We ran r²SCAN on CaRhCu4 (F-43m) and found that its a-axis lattice constant is 6.965 Å.